First-principles data

At the HSE06 level, KBiVBr6 (P-31c) shows a theoretical Eg of 3.10 eV. At the HSE06 level, Mg3TiO2(BO3)2 (Pmc21) shows a theoretical Eg of 4.15 eV. Experiment gives ZnIn2Se4 (defect chalcopyrite, I-4) a density of 5.44 g/cm³. According to r2SCAN+rVV10, ZnIn2Se4 (R3m) has a distance to the convex hull of 66 meV atom⁻¹, a cohesive energy of the solid of 3.21 eV/atom and a density ρ of 5.55 g/cm^3. According to r²SCAN, Sr3CaMg2 (P4/mmm) has an elastic constant C11 of 26.5 GPa, an elastic constant C12 of 12.6 GPa, an elastic constant C13 of 14.8 GPa, an elastic constant C33 of 22.9 GPa, an elastic constant C44 of 17.5 GPa and an elastic constant C66 of 15.3 GPa. At the r²SCAN level, Hf2TiSi2 (P4/mbm) shows a DOS at the Fermi level (SOC included) of 0.38 per eV per atom and a SOC-corrected cohesive energy of 6.04 eV/atom. At the HSE06 level, LaSc2Co9 (R-3m) shows a theoretical Eg of 0.00 eV. According to r²SCAN, CaNi5Ga7 (Imm2) has an EFG tensor eigenvalue Vzz for Ca of 1.03 ×10²¹ V/m², an EFG asymmetry (Ca) of 0.83, a magnitude of the Ca quadrupole coupling constant of 1.02 MHz and a highest NQR transition frequency for Ca of 0.202 MHz. According to r²SCAN, CoRhZnGe (F-43m) has an E_f of -0.27 eV/atom. According to r2SCAN+rVV10 shifted to the HSE06 gap, C2H3KN8O2 (P-1) has a refractive index extrapolated to infinite wavelength of 1.80, a clamped-ion dielectric permittivity ε(∞) of 3.25, an index of refraction at 589 nm of 1.87, a Δn(λ → ∞) of 0.594, a birefringence value (Δn) at λ = 589 nm of 0.706 and an Abbe no. of 15. At the r²SCAN level, NdCuSn (P6_3mc) shows an average QTAIM charge of Nd of 1.47 e, an average QTAIM charge of Cu of -0.55 e and an average QTAIM charge of Sn of -0.92 e. According to r²SCAN, TaPt8Ga2 (C2/m) has a real part of the dielectric constant at a wavelength of 633 nm of 6.1 and an imaginary part of the relative permittivity at 633 nm of 27. According to r2SCAN+U, MgCoBO4 (Pnma) has an elastic shear modulus of 122 GPa, a Young's modulus of 301 GPa, a Poisson's ratio σ of 0.24, a density ρ of 4.35 g/cm^3, an inverse volume compressibility of 186 GPa and a universal anisotropy of 0.28. At the r2SCAN+rVV10 level, Cu2HgSnTe4 (I-42m) shows a wavelength at the reflectance minimum of 550 nm and a minimum reflectance of the dip of 33 %. According to r2SCAN+rVV10, Ta3Te4S2 (P3m1) has a tantalum 5d occupation number per atom of 4.0, an occupied Ta 5d band center relative to the Fermi level of -2.64 eV, a tellurium 5s occupation number per atom of 1.8, an occupied Te 5s band center relative to the Fermi level of -11.10 eV, a tellurium 5p occupation number per atom of 4.2 and an occupied Te 5p band center relative to the Fermi level of -2.84 eV. At the r²SCAN level, Ag2CrO5 (C2/c) shows a silver 4d occupation number per atom of 9.4, an Ag 4d-band center vs. VBM (occupied states) of -3.36 eV, a chromium 3d occupation number per atom of 3.9, a Cr 3d-band center vs. VBM (occupied states) of -4.88 eV, an oxygen 2p occupation number per atom of 4.8 and an O 2p-band center vs. VBM (occupied states) of -3.66 eV. According to HSE06, C28H16Cd2N4O8 (P-1) has a theoretical direct gap Eg^dir of 3.53 eV and a theoretical band gap with SOC of 3.48 eV. According to r²SCAN, ZrTi2Bi (Cmcm) has an E_f of -0.32 eV/atom. At the r²SCAN level, TiTaFeRu (P4mm) shows an imaginary part of the interband dielectric function at 0.5 eV of 45, an imaginary part of the interband dielectric function at 0.75 eV of 25, an imaginary part of the interband dielectric function at 1 eV of 26, an imaginary part of the interband dielectric function at 1.25 eV of 24, an imaginary part of the interband dielectric function at 1.5 eV of 27 and an imaginary part of the interband dielectric function at 2 eV of 30. According to r²SCAN, TiCuZn (P4/nmm) has a Drude plasma energy ħΩ_p of 5.05 eV, an rms band velocity at the Fermi level of 7.01 ×10⁵ m/s, a ρ0λ product of 13.9 ×10⁻¹⁶ Ω m², a minimum plasma frequency of 4.12 eV, an ωp,max of 5.46 eV and a ρλ product along the best axis of 12.2 ×10⁻¹⁶ Ω m². At the HSE06 level, Ba7In2Se6F8 (C2/m) shows a theoretical Eg of 2.17 eV. At the r²SCAN level, Ag3Al (R3) shows a ρλ along the worst axis of 29.2 ×10⁻¹⁶ Ω m². According to r²SCAN, Au3GeBi (Imma) has a DOS at the Fermi level (SOC included) of 0.34 per eV per atom. According to r²SCAN, Mg12In3Al (P4/mmm) has a real part of the dielectric constant at a wavelength of 633 nm of -28 and an imaginary part of the relative permittivity at 633 nm of 16. According to r²SCAN, V8W3Al (R3m) has an elastic constant C11 of 316 GPa, an elastic constant C12 of 191 GPa, an elastic constant C13 of 154 GPa, an elastic constant C33 of 324 GPa, an elastic constant C44 of 79.4 GPa and an elastic constant C14 of -3.4 GPa.